{"compound": "the gas-phase reaction Si(CH3)3(OCH3) + SiH3NHSiH3 → Si(CH3)3(N(SiH3)2) + CH3OH", "system": "second reactant: a molecular model of an imide bridge; surface modeled: silicon nitride", "method": "ωB97M-V//ωB97X-D3(BJ)", "κ_Eckart (highest TS, 100 °C)": 1.5, "κ_Eckart (highest TS, 200 °C)": 1.3, "κ_Eckart (highest TS, 300 °C)": 1.2, "κ_Eckart (highest TS, 400 °C)": 1.1}
{"compound": "the gas-phase oxidative addition NiCl2 + H2O → NiH(OH)Cl2", "method": "ωB97M-V//ωB97X-D3(BJ)", "triplet-path quantum tunneling correction factor (Eckart method, highest TS, T = 100 °C)": 1.4, "triplet-path quantum tunneling correction factor (Eckart method, highest TS, T = 200 °C)": 1.2, "triplet-path quantum tunneling correction factor (Eckart method, highest TS, T = 300 °C)": 1.1, "triplet-path quantum tunneling correction factor (Eckart method, highest TS, T = 400 °C)": 1.1}
{"compound": "gas-phase protolysis Ir(EtCp)(cod) + HI → Ir(cod)I + EtCpH", "system": "EtCpH: 1-ethylcyclopentadiene, cod: 1,5-cyclooctadiene", "method": "ωB97M-V//ωB97X-D3(BJ)", "κ_Eckart (highest TS, 100 °C)": 1, "κ_Eckart (highest TS, 200 °C)": 1, "κ_Eckart (highest TS, 300 °C)": 1, "κ_Eckart (highest TS, 400 °C)": 1}
{"compound": "gas-phase ligand exchange between NbF5 and SiH(CH3)3 to form NbHF4 and SiF(CH3)3", "method": "ωB97M-V//ωB97X-D3(BJ)", "κ_Eckart (highest TS, 100 °C)": 1, "κ_Eckart (highest TS, 200 °C)": 1, "κ_Eckart (highest TS, 300 °C)": 1, "κ_Eckart (highest TS, 400 °C)": 1}
{"compound": "reaction of Ga(CH3)3 with Si2H6 to form Ga(SiH3)(CH3)2 and SiH3CH3 in the gas phase", "method": "ωB97M-V//ωB97X-D3(BJ)", "κ_Eckart (highest TS, 100 °C)": 1.1, "κ_Eckart (highest TS, 200 °C)": 1, "κ_Eckart (highest TS, 300 °C)": 1, "κ_Eckart (highest TS, 400 °C)": 1}
{"compound": "gas-phase reaction HfCpCl3 + cyclo[CH2SiH2CH2SiH2] → Hf(CH2SiH2CH2SiH2(cyclo[CHCHCHCHCH]))Cl3", "system": "second reactant: a molecular model of a carbosilane ring of two Si; surface modeled: a low-k organosilicate", "method": "ωB97M-V//ωB97X-D3(BJ)", "remark": "another of the model's groups binds in the highest saddle, which may lie too low", "κ_Eckart (highest TS, 100 °C)": 1, "κ_Eckart (highest TS, 200 °C)": 1, "κ_Eckart (highest TS, 300 °C)": 1, "κ_Eckart (highest TS, 400 °C)": 1}
{"compound": "abstraction reaction InF3 + CH3 → InF2 + CH3F in the gas phase", "method": "ωB97M-V//ωB97X-D3(BJ)", "κ_Eckart (highest TS, 100 °C)": 1.5, "κ_Eckart (highest TS, 200 °C)": 1.3, "κ_Eckart (highest TS, 300 °C)": 1.2, "κ_Eckart (highest TS, 400 °C)": 1.1}
{"compound": "reaction of Ga(CH3)3 with SiH2Cl2 to form Ga(SiHCl2)(CH3)2 and CH4 in the gas phase", "method": "ωB97M-V//ωB97X-D3(BJ)", "κ_Eckart (highest TS, 100 °C)": 4.5, "κ_Eckart (highest TS, 200 °C)": 2.3, "κ_Eckart (highest TS, 300 °C)": 1.7, "κ_Eckart (highest TS, 400 °C)": 1.5}
{"compound": "reaction of InCl3 with SiHCl3 to form In(SiCl3)Cl2 and HCl in the gas phase", "method": "ωB97M-V//ωB97X-D3(BJ)", "κ_Eckart (highest TS, 100 °C)": 2.5, "κ_Eckart (highest TS, 200 °C)": 1.7, "κ_Eckart (highest TS, 300 °C)": 1.4, "κ_Eckart (highest TS, 400 °C)": 1.3}
{"compound": "gas-phase protolysis Ru(C2H5)Cp(CO)2 + HN(CH3)2 → Ru(N(CH3)2)Cp(CO)2 + C2H6", "method": "ωB97M-V//ωB97X-D3(BJ)", "κ_Eckart (highest TS, 100 °C)": 6.9, "κ_Eckart (highest TS, 200 °C)": 2.8, "κ_Eckart (highest TS, 300 °C)": 1.9, "κ_Eckart (highest TS, 400 °C)": 1.6}
{"compound": "gas-phase reaction MoH2Cp2 + B(OH)(OSiH3)2 → MoH(OB(OSiH3)2)Cp2 + H2", "system": "second reactant: a molecular model of boron's hydroxyl; surface modeled: silica", "method": "ωB97M-V//ωB97X-D3(BJ)", "κ_Eckart (highest TS, 100 °C)": 1.2, "κ_Eckart (highest TS, 200 °C)": 1.1, "κ_Eckart (highest TS, 300 °C)": 1.1, "κ_Eckart (highest TS, 400 °C)": 1.1}
{"compound": "Ru(dmbd)(CO)2(g) + CH3CH2I(g) → Ru(C2H5)(dmbd)I(CO)2(g) (oxidative addition)", "system": "dmbd: 2,3-dimethylbutadiene", "method": "ωB97M-V//ωB97X-D3(BJ)", "κ_Eckart (highest TS, 100 °C)": 1.1, "κ_Eckart (highest TS, 200 °C)": 1.1, "κ_Eckart (highest TS, 300 °C)": 1.1, "κ_Eckart (highest TS, 400 °C)": 1}
{"compound": "the gas-phase reaction Hf(CH3O)3Cp + Si(NH2)4 → Hf(NHSi(NH2)3)(CH3O)2Cp + CH3OH", "system": "second reactant: a molecular model of an amino group; surface modeled: silicon nitride", "method": "ωB97M-V//ωB97X-D3(BJ)", "remark": "another of the model's groups binds in the highest saddle, which may lie too low", "κ_Eckart (highest TS, 100 °C)": 1, "κ_Eckart (highest TS, 200 °C)": 1, "κ_Eckart (highest TS, 300 °C)": 1, "κ_Eckart (highest TS, 400 °C)": 1}
{"compound": "gas-phase ligand exchange MoH2Cp2 + AlH3 → MoH3Cp + AlH2Cp", "method": "ωB97M-V//ωB97X-D3(BJ)", "triplet-path quantum tunneling correction factor (Eckart method, highest TS, T = 100 °C)": 1, "triplet-path quantum tunneling correction factor (Eckart method, highest TS, T = 200 °C)": 1, "triplet-path quantum tunneling correction factor (Eckart method, highest TS, T = 300 °C)": 1, "triplet-path quantum tunneling correction factor (Eckart method, highest TS, T = 400 °C)": 1}
{"compound": "homogeneous gas reaction TiF4 + SiCl2 → Ti(SiCl2F)F3 (bond insertion)", "method": "ωB97M-V//ωB97X-D3(BJ)", "κ_Eckart (highest TS, 100 °C)": 1, "κ_Eckart (highest TS, 200 °C)": 1, "κ_Eckart (highest TS, 300 °C)": 1, "κ_Eckart (highest TS, 400 °C)": 1}
{"compound": "reaction of TaCl5 with Si2Cl6 to form Ta(SiCl3)Cl4 and SiCl4 in the gas phase", "method": "ωB97M-V//ωB97X-D3(BJ)", "κ_Eckart (highest TS, 100 °C)": 1, "κ_Eckart (highest TS, 200 °C)": 1, "κ_Eckart (highest TS, 300 °C)": 1, "κ_Eckart (highest TS, 400 °C)": 1}